Simulation summary

## MFM capacitor at V = 0 (film: Pca21 Hf0.5Zr0.5O2 (001), both electrodes: IrO2 (100) with O termination), 8 cation planes thick, ordered alloy, rutile IrO2 strained to fit the film, abrupt single-domain model, polarization counted from cubic fluorite, with 1/2 O removed for each outermost cation at its top interface, polarized away from the top interface
spin-polarized r2SCAN+rVV10 on geometries relaxed without spin results
remark: the same calculation in HSE06 missed its lab check
Schottky barrier for electrons ΦBn (P away from the contact): 2.41 eV
electron barrier height for polarization directed toward the interface: 1.43 eV
hole SBH at the interface on the tail side of the polarization vector: 2.18 eV
EF − EV at the interface that the polarisation points towards: 3.15 eV

## complex of an O vacancy and 2 substitutional Al (replacing 2 neighboring Hf) close to the amorphous HfO2/amorphous InGaZnO4 interface, 0.0 Å into the amorphous HfO2 from interface 1
DFT-HSE06 results
remark: one site in one model; the defect moves or rebonds away from this site; this method missed its lab check
A_iso(17O) of the atom with the highest spin population, q = +1: -52.2 MHz

## Co [Fm-3m], open step along [11-2] on the (111) surface, unreconstructed, one layer high, from the vicinal (243) surface with terraces 7.3 Å wide, for the Co atom with 8 neighbours within 2.94 Å
DFT-PBEsol results
displacement u⊥ from the bulk lattice site (normal to the vicinal plane, positive outwards): -0.08 angstrom
mean bond strain with respect to the bulk crystal: -1.6 %
centre of the occupied d band (εd − EF): -2.03 eV
on-site magnetic moment m: 1.74 Bohr magnetons

## Ru [P63/mmc], randomly placed Ir atoms on Ru sites, 25.0 per 100 lattice sites
LDA on PBEsol geometries results
N(EF): 0.70 states/(eV atom)

## gas-phase dissociative ionization e⁻ + AsMe2(OiPr) → AsMe(OiPr)⁺ + CH3 + 2 e⁻
PBE0-D3(BJ)//ωB97X-D3(BJ) results
remark: not checked against measurements
thermodynamic threshold energy at 0 K: 9.77 eV

## rutile MgF2, Be-on-Mg substitution
DD-RSH-CAM results
closest beryllium–fluorine distance, charge state +1: 1.53 angstrom
off-centre displacement of the Be atom at charge +1: 0.45 angstrom
closest beryllium–fluorine distance, charge state 0: 1.79 angstrom
off-centre displacement of the Be atom at charge 0: 0.02 angstrom

## Ge_2Si≡Ge• centre near the interface of SiO2 on relaxed Si0.25Ge0.75(001), 0.5 Å into the Si0.25Ge0.75 from interface 2, total charge 0, reaction: Ge• + H2O → Ge-OH + H
r2SCAN+rVV10 results
remark: one path at one site in one model; the released atom ends up bonded, not free; an end point may not be fully relaxed; not checked against measurements
ΔEIS vs. DB⁰ + H2O(g): -0.45 eV

## 4H-SiC [P6_3mc], complex formed by an Al-on-Si substitution and a Cl-on-C substitution, 4H polytype, charge 0, on the Si site with 4 C at 1.89 to 1.90 Å and the C site with 4 Si at 1.88 to 1.90 Å, atom: Cl with 3 Si at 2.23 to 2.60 Å and 1 Al at 2.28 Å, part of the defect
PBEsol ΔSCF on r2SCAN geometries results
remark: such values missed their lab check, which had only other elements
Cl 2p core-level binding energy shift relative to substitutional Cl on the C site in charge state +3: -1.59 eV

## HfZrO4 [Pc], complex formed by a N-on-O substitution and a Ti-on-Hf substitution, polar orthorhombic phase, Hf and Zr in alternate (001) planes, charge 0, spin 1/2, on the O site with 2 Hf and 1 Zr at a mean 2.11 Å, about C1 symmetry, nucleus: Ti with 1 N at 1.94 Å and 6 O at 2.02 to 2.32 Å, part of the defect, 1.94 Å from the atom with the most spin
PBEsol on HSE06 geometries results
remark: not checked against measurements; this charge is never the stable one
nuclear quadrupole coupling constant CQ of ⁴⁷Ti: 32.2 MHz

## dimerized (100) surface of Si0.5Ge0.5 with (2×1) periodicity and one hydrogen atom adsorbed on each dimer atom, C atom (in C6H18AlN3; bonded to 3 H and N; C-N 1.46 Å; one of 4 alike) of reacted Al(NMe2)3 (inserted into a surface Ge-Si bond), coverage 0.82 per nm²
r2SCAN ΔSCF on r2SCAN+rVV10 geometries results
remark: not checked against measurements; one random arrangement of the alloy; other products may be lower
ΔEB(C 1s) relative to C bonded to 3 H and N in Al(NMe2)3(g): -1.30 eV
initial-state part of the C 1s shift (relative to C bonded to 3 H and N in gaseous Al(NMe2)3): 0.21 eV
final-state (screening) part of the C 1s shift (relative to C bonded to 3 H and N in gaseous Al(NMe2)3): -1.51 eV

## Nb solute atom at the [001] symmetric tilt Σ5 (310) grain boundary in face-centred cubic Ir, substituting for Ir 2.3 Å from the boundary plane, one solute atom per 0.94 nm²
DFT-r2SCAN results
remark: this method missed its lab check
segregation energy ΔE_seg from a bulk Ir substitutional site (negative if bound): -0.17 eV

## wurtzite CdS, interstitial Pd, with the pure elements as reservoirs
DFT-HSE06 results
remark: a lower state may be missing; a hybrid suits this metal reservoir poorly; not checked against measurements
defect formation energy E^f for a mid-gap Fermi level: 1.03 eV
most stable charge state with the Fermi level at midgap: 0.00 e
formation energy at the VBM for charge state +2: 0.08 eV
formation energy at the VBM for charge state +1: 0.18 eV
formation energy at the VBM for charge state 0: 1.03 eV

## In-Ga-O in the amorphous phase (In:Ga at. ratio 2:1), O atom (bonded to 1 In and 2 Ga; 2.97 Å from the defect) at interstitial H (charge +1; as a hydroxyl; nearest metals In at 2.5 Å, Ga at 2.6 Å, In at 2.6 Å, Ga at 2.8 Å and In at 2.8 Å)
HSE06 on r2SCAN geometries results
remark: such values missed their lab check; a learned potential made the glass
nuclear quadrupole coupling constant C_Q of ¹⁷O: 5.75 MHz

## β-Ga2O3 [C2/m], complex formed by an In-on-Ga substitution and a Sn-on-Ga substitution, charge +1, on the Ga site with 6 O at 1.94 to 2.07 Å, atom: Sn with 6 O at 2.01 to 2.11 Å, part of the defect
PBEsol ΔSCF on r2SCAN geometries results
remark: such values missed their lab check, which had only other elements
Sn 3d core-level binding energy shift relative to substitutional Sn on the Ga site in charge state +1: 0.01 eV

## Ga-Zn-O in the amorphous phase (Ga:Zn at. ratio 5:1), O atom (bonded to 3 Ga; 3.04 Å from the defect) at interstitial H (charge -1; as a hydroxyl; nearest metals Ga at 2.3 Å, Ga at 2.6 Å, Ga at 2.7 Å, Zn at 3.0 Å and Ga at 3.2 Å)
DFT-r2SCAN results
remark: such values missed their lab check; a learned potential made the glass; metals trap two of the electrons; includes a lasting rearrangement of the glass; the sign means little, as η is near 1
nuclear quadrupole coupling constant C_Q of ¹⁷O: 3.99 MHz
quadrupole asymmetry parameter η: 1

## wurtzite GaN, complex formed by a Fe-on-Ga substitution and a Li-on-Ga substitution, charge 0, spin 5/2, about C1 symmetry, nucleus: Li with 4 N at 1.93 to 2.30 Å, part of the defect, 3.17 Å from the atom with the most spin
r2SCAN on HSE06 geometries results
remark: the ground state is unsure; may be spin-contaminated; the sign means little, as η is near 1
e²qQ/h for ⁷Li: 0.28 MHz

## zinc blende GaAs [F-43m], interstitial Au, charge +1, no free-carrier scattering, 1e20 defects/cm³
HSE06 (partly with r2SCAN force constants) + T-matrix and Boltzmann transport results
remark: the same calculation in r2SCAN missed its lab check on dopants that give free carriers; the defect's scattering is probably a little low; rough, as an atom is too loosely held to be harmonic
lattice thermal conductivity (T = 300 K, boundary mean free path Λb = 20 nm): 5.16 W/(m·K)
lattice thermal conductivity (T = 300 K, boundary mean free path Λb = 100 nm): 8.81 W/(m·K)
lattice thermal conductivity (T = 300 K, boundary mean free path Λb = 1000 nm): 12.5 W/(m·K)

## monoclinic ZrO2 [P21/c], Ge on Zr's site next to interstitial F, charge 0, spin 1/2, about C1 symmetry, nucleus: Zr with 8 O at 2.05 to 2.38 Å, 2.23 Å from the atom with the most spin
DFT-HSE06 results
remark: a lower, rearranged state exists
⁹¹Zr quadrupole coupling constant CQ: 26.8 MHz
η: 0.76
net unpaired spin inside the atomic Voronoi polyhedron: -0.015 electrons
integrated s spin density inside the atomic PAW sphere: -0.003 electrons
l = 1 component of the spin population in the atom's PAW sphere: -0.001 electrons
Nd↑ − Nd↓ in the atom's PAW sphere: -0.011 electrons

## clean wz-ZnO(10-10) surface, F atom (bonded to Mo; F-Mo 1.85 Å) of intact adsorbed MoF6, coverage 0.75 per nm²
r2SCAN on r2SCAN+rVV10 geometries results
remark: at best metastable, as a reacted form is lower; a bond of the surface opens
Bader effective charge of fluorine in the ground state: -0.55 e

## a-SiO2 with OH:Si = 1:6 (Si36O75H6 cell), reaction Si-OH + H2S → Si-SH + H2O of one molecule with one Si-OH bond, at one 1.62 Å bond picked as typical, with the attacked Si bonded to 4 O, and the leaving O to 1 H and 1 Si at an angle of 114° to the bond
transition-state theory on r2SCAN+rVV10 results
remark: not checked against measurements; the glass is a bond-switching model; the highest of 2 saddles; no tunnelling or back reaction
common logarithm of the preexponential factor A in s⁻¹ (T = 900 °C, zero-point contribution included): 11.6

## bare ZnS(110) (zinc-blende phase), etch step CF3I(g) → CF3 (on 1 S) + I (on 1 Zn) (CF3I breaking its C-I bond), 1.22 nm² cell
r2SCAN+rVV10 results
I-C separation at the saddle point (bond broken in the reaction): 3.03 angstrom
minimum possible magnitude of the TS imaginary frequency: 171 cm⁻¹

## R3m InGaZnO4 with 11.1% of the Zn atoms replaced by Re (1.4×10²¹ cm⁻³), crystal with Ga and Zn in separate layers, periodic array of neutral dopants, at the undoped r2SCAN lattice, site symmetry 1, no spin-orbit coupling
TASK on r2SCAN geometries results
remark: not checked against measurements; another form is close in energy, and other methods may prefer it
change in VBM energy due to doping, with the host atom cores as reference: -0.142 eV
fraction of spectral weight preserved at the valence band edge: 68 %
Re share of the VB edge: 1.1 %
Ev(minority spin) − Ev(majority spin): 0.058 eV
EC(doped) − EC(undoped) with the host cores aligned: -0.007 eV
Bloch character retained by the conduction band edge: 81 %

## rock salt ZrN, vacancy-mediated Cu diffusion on the Zr sublattice, path: the lowest for long-range travel
DFT-r2SCAN results
remark: not checked against measurements
lowest principal component of the activation elastic dipole tensor, transition state minus the orientation average of the ground state (positive if the crystal expands): -4.8 eV
ΔP2 (ΔP1 ≤ ΔP2 ≤ ΔP3), principal values of the saddle-point elastic dipole minus the orientation-averaged ground-state dipole, positive = expansive: 2.2 eV
highest principal value of the activation elastic dipole tensor (saddle point minus orientation-averaged ground state, positive for expansion): 13.8 eV

## Ga-Zn-O in the amorphous phase (Ga:Zn at. ratio 1:2), O atom (neighbours Ga at 1.82 Å (which has 4 O), Ga at 1.89 Å (4 O), Ga at 1.91 Å (4 O); 2.5 Å from the defect) at an O vacancy (charge +2; the missing O was bonded to 2 Ga and 2 Zn; nearest metals Zn at 2.1 Å, Ga at 2.2 Å, Ga at 2.5 Å, Zn at 2.6 Å and Zn at 3.1 Å)
r2SCAN with half a core hole results
remark: such values missed their lab check; a learned potential made the glass; includes a lasting rearrangement of the glass
ΔE_onset (O K-edge XAS, relative to the same atom without the defect): 0.22 eV
shift of the intensity-weighted mean energy of the O K-edge absorption vs. the same atom with the defect absent: -0.06 eV